Formula & Space group & Method & Result \\
\hline
Mg₆Si₂NF & No. 225 & r2SCAN meta-GGA & density 2.520 g/cm³; mean distance to the nearest neighbour 2.264 Å; lattice constant a 8.524 Å; mean distance from the Mg site to its 2 nearest neighbours 2.131 Å \\
SnZn₅Se₅Te & No. 156 & r2SCAN meta-GGA & density 5.171 g/cm³; mean distance to the nearest neighbour 2.494 Å; lattice constant a 4.056 Å; mean distance from the Zn site to its 6 nearest neighbours 2.933 Å \\
VTi₅ZrN₇ & No. 160 & DFT (PBEsol) & density 5.978 g/cm³; mean distance to the nearest neighbour 2.106 Å; lattice constant a 2.998 Å; lattice constant c 51.33 Å; mean distance from the V site to its 6 nearest neighbours 2.072 Å \\
B₂Al₄N₃As₃ & No. 8 & r2SCAN meta-GGA & density 3.666 g/cm³; mean distance to the nearest neighbour 1.895 Å; lattice constant a 14.07 Å; lattice constant b 3.314 Å; lattice constant c 7.835 Å; β of the conventional cell 100.6 ° \\
C₆H₂Br₄ & No. 14 & rVV10 & density 3.083 g/cm³; mean distance to the nearest neighbour 1.468 Å; lattice constant a 6.328 Å; lattice constant b 10.76 Å; lattice constant c 7.092 Å; β of the conventional cell 118.6 ° \\
Ba3CaHf2O8 & P-3m1 & HSE06 hybrid DFT & density 6.186 g/cm³; mean distance to the nearest neighbour 2.093 Å; lattice constant a 6.146 Å; lattice constant c 7.690 Å; mean distance from the Hf site to its 4 nearest neighbours 1.932 Å \\
CdB₂C₈N₈ & No. 164 & rev-vdW-DF2 & density 1.832 g/cm³; mean distance to the nearest neighbour 1.266 Å; lattice constant a 7.780 Å; lattice constant c 5.916 Å; mean distance from the Cd site to its 6 nearest neighbours 2.331 Å \\
BeMg₃SeTe₃ & No. 38 & DFT (PBEsol) & density 3.950 g/cm³; mean distance to the nearest neighbour 2.512 Å; lattice constant a 4.277 Å; lattice constant b 8.658 Å; lattice constant c 12.35 Å; mean distance from the Mg site to its 4 nearest neighbours 2.705 Å \\
Ni₃Te₄ & No. 12 & r2SCAN meta-GGA & density 8.007 g/cm³; mean distance to the nearest neighbour 2.606 Å; lattice constant a 12.64 Å; lattice constant b 3.955 Å; lattice constant c 6.713 Å; β of the conventional cell 122.0 ° \\
Zn₃HfSnO₇ & No. 107 & r2SCAN meta-GGA & density 6.589 g/cm³; mean distance to the nearest neighbour 1.983 Å; lattice constant a 4.057 Å; lattice constant c 18.54 Å; mean distance from the Zn site to its first shell of neighbours 2.659 Å \\
Ga₃Cd₂ & No. 166 & DFT (PBEsol) & density 7.253 g/cm³; mean distance to the nearest neighbour 2.860 Å; lattice constant a 4.625 Å; lattice constant c 16.09 Å; mean distance from the Cd site to its 6 nearest neighbours 2.912 Å \\
ZnSiN₂ & No. 166 & r2SCAN meta-GGA & density 3.980 g/cm³; mean distance to the nearest neighbour 1.748 Å; lattice constant a 3.307 Å; lattice constant c 16.05 Å; mean distance from the Si site to its 2 nearest neighbours 1.601 Å \\
ZrNbSi & P-62m & r2SCAN meta-GGA & density 6.498 g/cm³; mean distance to the nearest neighbour 2.700 Å; lattice constant a 7.089 Å; lattice constant c 3.738 Å; mean distance from the Nb site to its 12 nearest neighbours 2.951 Å \\
LaCdSbS & R-3m & r2SCAN meta-GGA & density 5.812 g/cm³; mean distance to the nearest neighbour 2.864 Å; lattice constant a 4.736 Å; lattice constant c 35.75 Å; mean distance from the Cd site to its 4 nearest neighbours 2.919 Å \\
Al₅N₄As & No. 166 & r2SCAN meta-GGA & density 4.308 g/cm³; mean distance to the nearest neighbour 2.111 Å; lattice constant a 2.867 Å; lattice constant c 43.19 Å; mean distance from the N site to its 6 nearest neighbours 2.029 Å \\
Ga₄BN₄Sb & No. 160 & r2SCAN meta-GGA & density 5.793 g/cm³; mean distance to the nearest neighbour 1.939 Å; lattice constant a 3.059 Å; lattice constant c 49.60 Å; mean distance from the N site to its 4 nearest neighbours 1.902 Å \\